triclinic Ba₂Sr₂Ti₂Te₇Se (space group P1, triclinic) / DFT-r2SCAN / harmonic average of the effective mass of holes over crystal directions 0.842 mₑ / highest zone-center phonon frequency of the computed cell 337.0 cm⁻¹
rhombohedral perovskite LaCuO₃ / r2SCAN+SOC / density of states N(E) averaged over approximately EF ± 0.2 eV 0.256 states/eV per atom
tetragonal AgHg₂AlSe₄ (space group I4̄2m, tetragonal) / SOGGA (remark: without LO-TO splitting) / highest-frequency Γ mode without LO–TO splitting 340 cm⁻¹
tetragonal Sc₄Zr₂In₂ON (space group I4/mmm, tetragonal) / DFT-r2SCAN / volume per atom 17.8 Å3/atom
rhombohedral Nb₃MoS₈ (space group R3m, rhombohedral) / rMS-RPBEl (remark: doubtful: it includes the strain energy of another functional's geometry) / E_f -0.88 eV/atom
tetragonal TiCrN (space group P4/nmm, tetragonal) / PBEsol+DMFT / max. long-lived d moment (PM state) 0.246 Bohr magnetons / maximum short-time (τ = 0) d-shell moment 1.952 Bohr magnetons / mass enhancement m*/m 1.280
monoclinic Li₂SrI₄ (space group C2/m, monoclinic) / DFT-r2SCAN / ε(0) 5.8
BaScPd2Ga2 (space group P-3m1) / DFT-HSE06 / bulk elastic modulus 63 GPa
trigonal MgZn₅Te₆ (space group P3m1, trigonal), (101̄0) in-plane biaxial strain of -1.6% / DFT-HSE06 / calculated band-gap energy 2.29 eV
SrCaAg2Au2Si4 (space group C222), on the lattice of SrCaAg2Cu2Si4 / DFT-r2SCAN (remark: without LO-TO splitting) / highest-frequency Γ mode without LO–TO splitting 479 cm⁻¹
orthorhombic Sc₄FeRu₃In₄ (space group Imm2, orthorhombic) / DFT-r2SCAN (remark: doubtful: the gap is so narrow that the bands may be inverted) / harmonic average of the effective mass of holes over crystal directions 0.355 mₑ
cubic Cd₆TiO₈ (space group Fm3̄m, cubic) / r2SCAN+D3(BJ) / electron band mass 0.23 mₑ
BaLaV2O5 (space group P4/mmm) / DFT-r2SCAN / E_f -2.94 eV/atom
ZrMoSn2S8 (space group C2/m) / PET-MAD-S 1.6 (machine-learned potential) (remark: without LO-TO splitting) / highest-frequency Γ mode without LO–TO splitting 350 cm⁻¹
cubic NaRa₂O₆Br (space group Fm3̄m, cubic), (001)-plane biaxial strain: -1.5%, cell clamped out of plane / PET-MAD-S 1.6+D3(BJ) (machine-learned potential) / ΔE vs. the undeformed cell 4.126 meV/atom / average in-plane stress (tensile positive) -3.264 GPa
rhombohedral Ti₂Ru₃Sb₂ (space group R3m, rhombohedral) / PET-MAD-S 1.6 (machine-learned potential) / softest optical mode frequency at q = 0 (negative if unstable) 112.4 cm⁻¹
L12 CrPd₃ (space group Pm3̄m, cubic) / r2SCAN+rVV10 (remark: not the ground state) / density of states N(E) averaged over approximately EF ± 0.2 eV 1.354 states/eV per atom / average Fermi velocity 2.584 10⁵ m/s / degree of spin polarisation around EF 50.60 % / largest atomic spin magnetic moment 3.427 Bohr magnetons
monoclinic SrCu₂Sn₂ (space group C2/m, monoclinic), uniaxial strain ∥ [001]: +2%, transverse dimensions constant / r2SCAN+D3(BJ) / density of states N(E) averaged over approximately EF ± 0.2 eV 0.364 states/eV per atom / ΔE vs. the undeformed cell 3.350 meV/atom / stress along the uniaxial loading direction (positive for tension) 2.546 GPa
orthorhombic ZrSc₂Pt₃Pd₃In₃ (space group Imm2, orthorhombic), (100) in-plane biaxial strain of +2% / r2SCAN+D3(BJ) / density of states N(E) averaged over approximately EF ± 0.4 eV 0.488 states/eV per atom / ΔE vs. the undeformed cell 9.625 meV/atom / average in-plane stress (tensile positive) 4.238 GPa
cubic Ti₃Sb (space group Pm3̄m, cubic) / rSCAN / density of states N(E) averaged over approximately EF ± 0.2 eV 1.343 states/eV per atom / average Fermi velocity 2.149 10⁵ m/s
TiTa2 (space group I4/mmm) / r2SCAN+SOC / ab-plane ρ × λ 4.747 10⁻¹⁶ Ω m² / ρλ along the c-axis 7.524 10⁻¹⁶ Ω m²
anti-rutile Ti₂N / DFT-r2SCAN / C33 460.9 GPa / C44 151.6 GPa / Poisson's ratio (Voigt–Reuss–Hill average) 0.264
rhombohedral SrSnF₆ (space group R3̄m, rhombohedral) / DFT-PBEsol (remark: without LO-TO splitting) / highest-frequency Γ mode without LO–TO splitting 579 cm⁻¹
monoclinic Na₂LiTaSSe₃ (space group Cm, monoclinic) / SCAN (remark: doubtful: it includes the strain energy of another functional's geometry) / energy relative to the composition-weighted average of Li₃TaSSe₃ and Na₃TaSSe₃ in their R3m forms -3.018 meV/atom
trigonal In₂GaP₃ (space group P3m1, trigonal) / DFT-PBEsol / E_f -0.24 eV/atom
tetragonal RuNi₈ (space group I4/mmm, tetragonal) / DFT-HSE06 / density of states N(E) averaged over approximately EF ± 0.2 eV 0.315 states/eV per atom / degree of spin polarisation around EF -26.30 % / largest atomic spin magnetic moment 1.966 Bohr magnetons
orthorhombic YGe₃ (space group Cmcm, orthorhombic), (010) in-plane biaxial strain of +2.4% / HISS / volume per atom 21.1 Å3/atom
rhombohedral CrCu₃TeSe₃ (space group R3m, rhombohedral) / DFT-PBEsol / E_f -0.22 eV/atom
tetragonal MgNbGa₂ (space group P4/mmm, tetragonal) / DFT (LDA) / C13 95.09 GPa / C33 190.9 GPa / C44 79.07 GPa / Poisson's ratio (Voigt–Reuss–Hill average) 0.285 / polycrystalline longitudinal sound velocity 5.414 km/s / aggregate shear-wave velocity VS 2.970 km/s
TaAu5 (space group C2/m), at 6 GPa / EAM (force field) (remark: doubtful: it relaxed to a cell whose proportions differ from the given one's by over 8%) / volume per atom 16.8 Å3/atom
hexagonal LiCdAs (space group P6₃mc, hexagonal) / DFT-PBEsol / C44 21.19 GPa / Poisson's ratio (Voigt–Reuss–Hill average) 0.296 / polycrystalline longitudinal sound velocity 3.929 km/s / aggregate shear-wave velocity VS 2.114 km/s / θD from the mean sound velocity 259.5 K
trigonal Hf₃S₄Se₂ (space group P3m1, trigonal) / MACE-MPA-0+D3(BJ) (machine-learned potential) / C44 8.67 GPa / Poisson's ratio (Voigt–Reuss–Hill average) 0.238